Computed values

Calculations on the (112̄0) surface of CaNbB₄ (#191) (t_film = 7.7 Å) with SOGGA yield an E_vac − EF of 3.47 eV.